DFT results

1. amorphous InGaZnO4 (cooled at 3 K/ps), O atom (neighbours Zn at 1.92 Å (which has 4 O), Zn at 1.96 Å (4 O), In at 2.27 Å (5 O), In at 2.27 Å (6 O); 2.49 Å from the defect) at an O vacancy (charge +2; the missing O was bonded to 2 In and 1 Zn; nearest metals In at 2.2 Å, Zn at 2.5 Å, Ga at 2.9 Å, In at 3.4 Å and Zn at 3.5 Å), 1 eV broadening, energy scale calibrated to ZnO's measured peak: LAK with a full core hole on r2SCAN geometries (remark: not checked against measurements; a learned potential made the glass) peak cross-section of the O K-edge absorption (1st of 4 peaks) 0.93 Mb, peak cross-section of the O K-edge absorption (2nd of 4 peaks) 0.78 Mb, peak cross-section of the O K-edge absorption (3rd of 4 peaks) 0.60 Mb, peak cross-section of the O K-edge absorption (4th of 4 peaks) 0.62 Mb